Computed values

PET-OMat-S (machine-learned potential) predicts that an atomically thin sheet of GePTe2Ti (+2% biaxial strain in its plane) has a strain energy per atom of 4.909 meV per atom and a mean in-plane 2D stress (positive = tensile) of 1.573 N/m. DFT-r2SCAN predicts that CoNiCuAl3 (Amm2) (+1.5% shear strain between [100] and [001]) has a computed E_g of 0.00 eV. r2SCAN+D3(BJ) gives anti-CdCl2-type Cs2O (#166) (-1.2% biaxial strain in the (0001) plane) a static k value of 10.9. DFT-PBEsol predicts that CrPdOSe (Pm) (+3% uniaxial strain along [100], other dimensions held) has a net magnetic moment μ of 0.00 μB per atom. TASK gives normal spinel CoGa2O4 a net magnetic moment μ of 0.00 μB per atom. BLYP predicts that Au3Cu5Sn8 (Pm) (+3% uniaxial strain along [001]) has a DOS near E_F (about ±0.4 eV) of 0.333 states/eV per atom. SCAN gives PtSe (#131) a formation energy from the elements of -0.40 eV per atom. SevenNet-0 (machine-learned potential) predicts that CsAg2I3 (Cmcm) has a lowest zone-center optical phonon frequency (negative if imaginary) of 17.51 cm-1. GW (G₀W₀@PBEsol) gives Ge5Si3 (#156) a computed E_g (direct) of 0.879 eV. DFT-PBEsol gives O4SiTi (#5) a m_e* of 2.12 m_0. PET-OMAD-S+D3(BJ) (machine-learned potential) gives AgAlSSe (#160) (+3% biaxial strain in the (0001) plane) a strain energy per atom of 12.14 meV per atom and an average in-plane stress (tensile positive) of 3.224 GPa. SevenNet-l3i5+D3(BJ) (machine-learned potential) gives Al3NP2 (#156) (+3% biaxial strain in the (0001) plane, other dimensions held) a lowest zone-center optical phonon frequency (negative if imaginary) of 90.20 cm-1. DFT-r2SCAN predicts that Al2Si2Sr (#164) has an atomic volume of 22.6 Å^3/atom. DFT-PBEsol predicts that A-type Gd2O3 (-2% uniaxial strain along [11-20]) (remark: doubtful) has a m_e* of 3.05 m_0. PBE+U gives Cr3FeNa2O8 (#12) a maximum spin magnetic moment on a single atom of 4.270 Bohr magnetons. PBE+U gives Al2EuGeSn (#62) a net magnetic moment μ of 1.41 μB per atom. DFT-r2SCAN gives Al2NiRu (#225) a DOS near E_F (about ±0.2 eV) of 0.376 states/eV per atom and an avg. Fermi velocity v_F of 4.514 10⁵ m/s. DFT-r2SCAN predicts that NbSi4TiV2 (#47) (+2% biaxial strain in the (010) plane) has a DOS near E_F (about ±0.2 eV) of 0.679 states/eV per atom. DFT-PBE gives AlBN2 (#160) a unit-cell parameter a of 2.866 Å, a cell length c of 14.06 Å, a calculated density of 3.276 g/cm^3, a mean nearest-neighbour (NN) spacing of 1.650 Å, a minimum first-shell distance around Al of 1.814 Å and a longest center-to-vertex distance in the Al coordination polyhedron of 1.888 Å. Experimentally, GeO2 (rutile, P42/mnm) has a band gap of 4.68 eV. DFT-r2SCAN predicts that alpha-cristobalite GeO2 (P41212) has a computed E_g of 4.09 eV. SevenNet-0 (machine-learned potential) gives WAlB3 (Cm) a lowest zone-center optical phonon frequency (negative if imaginary) of 178.1 cm-1. In the lab, O2Si (amorphous) shows an electron mass of 0.5 m_e (film, tunnelling effective mass, thermally grown thin oxide, Fowler-Nordheim tunnelling). DFT-PBEsol predicts that β-quartz O2Si has a m_e* of 0.52 m_0. DFT-PBEsol predicts that AlB2N2P (#8) has a unit-cell parameter a of 7.487 Å, a unit-cell edge length b of 2.523 Å, a cell length c of 8.088 Å, a calculated density of 2.477 g/cm^3, a mean nearest-neighbour (NN) spacing of 1.602 Å and a conventional-cell β of 109.2 deg. In experiments on unstrained Al2C2Mg (P-3m1), a = 3.368 Å. DFT-PBEsol gives T2-Al2C2Mg (-1.2% biaxial strain in the (0001) plane) a unit-cell parameter a of 3.335 Å, a cell length c of 5.800 Å, a calculated density of 3.040 g/cm^3, a mean nearest-neighbour (NN) spacing of 2.081 Å, a minimum first-shell distance around Mg of 2.474 Å and a longest center-to-vertex distance in the Mg coordination polyhedron of 2.797 Å.